* AgMo in Cmmm, no. 65, +2% uniaxial strain parallel to [001]: LAK electronic DOS in a window of about ±0.2 eV centered on the Fermi energy 0.747 states/eV per atom, strain energy 2.046 meV/atom, axial stress under uniaxial loading (tensile positive) 1.801 GPa
* ordered Zr0.25Ti0.75O2 in C222, no. 21: rev-vdW-DF2 (remark: doubtful) directional harmonic mean hole mass ⟨1/mh*⟩⁻¹ 2.559 m0
* ordered In0.5Ga0.5Sb in P3m1, no. 156: SevenNet-0 (machine-learned potential) (remark: without LO-TO splitting) top zone-centre optical mode 171 cm^-1
* Co6WTa in P-6m2, no. 187, +2.4% uniaxial strain parallel to [11-20]: optB88-vdW electronic DOS in a window of about ±0.2 eV centered on the Fermi energy 1.028 states/eV per atom, strain energy 6.629 meV/atom, axial stress under uniaxial loading (tensile positive) 7.326 GPa
* NbMo3 in Cmmm: PBEsol bulk modulus 255 GPa
* ordered AlAs0.875P0.125 in Pmm2, no. 25: PBEsol computed minimum direct band gap 1.309 eV
* CaPd5 in P6/mmm, on the lattice of SrPd5: LDA (remark: without LO-TO splitting) top zone-centre optical mode 264 cm^-1
* ordered Hf0.25Zr0.75S2 in R-3m, no. 166: PBE ΔHf -1.26 eV atom⁻¹
* hexagonal Ge2Sb2Te5: rVV10 computed minimum direct band gap 0.312 eV [lab value: optical gap 0.5 eV (hexagonal)]
* Pb2HfRuO6 in P4/mmm: PBE (remark: doubtful) electronic DOS in a window of about ±0.2 eV centered on the Fermi energy 0.317 states/eV per atom, spin polarization around the Fermi energy -27.44 %, maximum spin magnetic moment on a single atom 1.231 μ_B
* CoAgCu3 in I4mm: PBEsol cell volume per atom 12.3 Å³/atom
* ordered Ga0.75Al0.25P in Amm2, no. 38, (001)-plane biaxial strain: +1%: PBEsol+D3 directional harmonic mean hole mass ⟨1/mh*⟩⁻¹ 0.221 m0